Computed values

Compound	Space group	Theory	Remark	Bulk modulus B [GPa]
Si$_5$C$_3$	P$\bar{4}$3m	DFT (PBEsol)	-	165
CoPt	Pm$\bar{3}$m	EAM (force field)	doubtful: the cell is unstable against strain in DFT	233
Ti$_2$Mo$_2$C$_3$Si	P6$_3$/mmc	SevenNet-0 (machine-learned potential)	-	221
La2YAlO6	Amm2	MACE-MPA-0 (machine-learned potential)	-	130
Sc3GaC	Pm-3m	PET-OMAD-S (machine-learned potential)	-	97
L12 ScPd$_3$	Pm$\bar{3}$m	optB88-vdW	-	154
In$_2$GaNSb$_2$	P3m1	DFT (PBE)	-	48
ordered Ta$_{0.5}$Nb$_{0.5}$P	P$\bar{6}$	PET-MAD-S 1.6 (machine-learned potential)	-	139
Ta$_6$BSi$_2$	P$\bar{6}$2m	SevenNet-l3i5 (machine-learned potential)	-	213
InSbSeTe$_2$	P2$_1$/m	PET-OMAD-S+D3(BJ) (machine-learned potential)	-	48
BaSnO$_2$	P4mm	optB88-vdW	-	53
stannite Cu$_2$HgSiTe$_4$	-	DFT (PBEsol)	-	56